rhombohedral potassium niobate (+1% biaxial strain in the (11-20) plane) was studied in r²SCAN, where its E(ε) − E(0) equals 1.932 meV/atom and its average in-plane stress (tensile positive) equals 2.335 GPa.
Ta2PtTi3 (#166) was studied in GGA-PBEsol (remark: without LO-TO splitting), where its maximum zone-center phonon frequency (no LO-TO splitting) equals 421 cm⁻¹.
Within SCAN, Ti2S (#194) is found to have a theoretical band gap of 0.00 eV. In the lab, Ti2S (Pnnm) shows a band gap of 0 eV (metallic, no gap).
Within MACE-MPA-0 (machine-learned potential), Sr6Bi3IBr2 (#12) (+4.5% biaxial strain in the (001) plane) is found to have a V/N of 42.8 Å^3/atom.
Within MS0, Mg6Al2N (Fm-3m) is found to have a density of states within about 0.2 eV of the Fermi energy of 0.435 states/eV per atom.
Within B3PW91, beta-hafnium molybdate (+2% biaxial strain in the (001) plane) is found to have a theoretical smallest direct gap of 4.704 eV.
Zr2TiSe4Te2 (#12) was studied in HSE06+D3(BJ), where its V/N equals 24.2 Å^3/atom.
Within r²SCAN, Hg2SnSiBi4 (#82) is found to have a density of states within about 0.4 eV of the Fermi energy of 0.184 states/eV per atom.
Rb2CdZnBi2 (#187) was studied in PET-MAD-S 1.6+D3(BJ) (machine-learned potential), where its Voigt–Reuss–Hill shear modulus equals 16.11 GPa, its VRH Young's modulus equals 39.44 GPa, its elastic stiffness c11 equals 63.85 GPa, its elastic stiffness c12 equals 19.85 GPa, its elastic stiffness c13 equals 11.40 GPa and its elastic stiffness c33 equals 25.58 GPa.
Within r²SCAN, Cd3ZnO4 (#6) (remark: without LO-TO splitting) is found to have a maximum zone-center phonon frequency (no LO-TO splitting) of 511 cm⁻¹.
Y2PtSi (Amm2) was studied in HSE, where its V/N equals 22.3 Å^3/atom.
HgAl4As4Se (#160) (on the lattice of HgGa4As4Se) was studied in r²SCAN, where its frequency of the lowest Γ-point optical mode (negative values denote imaginary frequencies) equals 24.64 cm⁻¹.
Within LDA, As2SSe2 (#166) (-1.5% biaxial strain in the (0001) plane) is found to have a theoretical band gap of 0.27 eV. Experimentally, unstrained As2SSe2 (amorphous) has an optical gap of 1.94 eV.
Within LDA, Cd4SSe2Te (#115) is found to have a V/N of 27.8 Å^3/atom.
InGa3P2Bi2 (#38) was studied in r²SCAN, where its lattice parameter a equals 4.247 Å, its b equals 8.405 Å, its c-axis lattice parameter equals 12.15 Å, its calculated density equals 6.153 g/cm3, its mean nearest-neighbour (NN) spacing equals 2.527 Å and its mean nearest-neighbour (NN) distance of gallium for a coordination number of 4 equals 2.583 Å.
Within r²SCAN+rVV10, Co2SbAsS2 (#4) is found to have a V/N of 15.3 Å^3/atom.
gold monosulfide (#12) was studied in rev-vdW-DF2, where its V/N equals 21.8 Å^3/atom.
Within r²SCAN, PbGe3O8 (#10) is found to have a frequency of the lowest Γ-point optical mode (negative values denote imaginary frequencies) of 107.0 cm⁻¹, an isotropic average of the lattice thermal conductivity tensor at 300 K of 15.98 W/(m·K) and an isotopically pure lattice thermal conductivity κ_pure at 300 K, averaged over x, y and z of 16.21 W/(m·K).
Cd2Au3Si (#166) (on the lattice of Cd2Ni3Si) was studied in LDA, where its density of states within about 0.2 eV of the Fermi energy equals 0.177 states/eV per atom.
Ba2LaNbO6 (#148) (on the lattice of Ba2LaBiO6) was studied in LDA, where its theoretical band gap equals 3.07 eV.
Within HSE, NaAlS2 (#166) is found to have a frequency of the lowest Γ-point optical mode (negative values denote imaginary frequencies) of -104.6 cm⁻¹.
Pb2NbO4 (#139) was studied in GGA-PBEsol (remark: doubtful: two programs disagree under PBEsol), where its V/N equals 14.9 Å^3/atom.
Ba10CaLa (#139) (-2% biaxial strain in the (100) plane) was studied in r²SCAN, where its frequency of the lowest Γ-point optical mode (negative values denote imaginary frequencies) equals 26.42 cm⁻¹.
ZrAl2Si (#63) was studied in HSE, where its ΔH_f equals -0.47 eV/atom.